| formula | space group | theory | result |
|---|---|---|---|
| intermetallic TaMo3 | Imma, #74 | r2SCAN | CIELAB lightness L* 81; color coordinate a* 1; CIELAB b* (+ yellow, − blue) 1; chroma C* 1 |
| Li4FeTeO6 | C2 | r2SCAN+U | volume per atom 9.5 A^3/atom |
| ZrMn6Ge5Sb | P-6m2, #187 | r2SCAN | total magnetic moment per atom 0.00 μB per atom |
| NdClF2 | Cmcm, #63 | r2SCAN shifted to the HSE06 gap | RI at 589 nm (along a) 1.75; refractive index along the b axis at 589 nm 1.80; index of refraction for c-polarized light (589 nm) 1.69 |
| C11H20N2O | P2_1, #4 | r2SCAN+rVV10 | volume per atom 7.5 A^3/atom |
| C12H19N3O4 | Pc | r2SCAN + SOC | r²SCAN bandgap including SOC 2.14 eV |
| intermetallic Mg2Zn2In | P4/mbm, #127 | r2SCAN | average Mg Bader charge 1.51 e; average Zn Bader charge -1.16 e; average In Bader charge -0.71 e |
| CsRbSeO3 | P-3m1, #164 | r2SCAN | hull distance 0.0 meV per atom; cohesive energy 3.68 eV atom⁻¹; crystallographic density Dx 4.21 g/cm^3 |